Compound & Symmetry & Theory & Electronic permittivity by r2SCAN \\
\hline
Zr7TiMo4O16(PO4)8 & P1 & r²SCAN & 3.17 \\
MgP$_4$ & P2$_1$/c, no. 14 & r²SCAN & 9.12 \\